{"compound": "amorphous InGaZnO4", "system": "Zn atom (neighbours O at 2.02 and 2.09 Å; H at 1.63 and 1.70 Å; nearest metal Ga at 3.08 Å; 1.54 Å from the defect) at an O vacancy holding two H (charge 0; as two H on metals; the missing O was bonded to 1 Ga and 2 Zn; nearest metals Zn at 1.5 Å, Zn at 2.7 Å, Zn at 2.8 Å, Zn at 3.5 Å and Ga at 3.5 Å)", "method": "HSE06 ΔSCF on r²SCAN geometries", "remark": "not checked against measurements; a learned potential made the glass; the structure isn't a minimum in HSE06; includes a lasting rearrangement of the glass", "core-level Zn 2p binding-energy shift (relative to its element's mean in the defect-free film) [eV]": 0.48}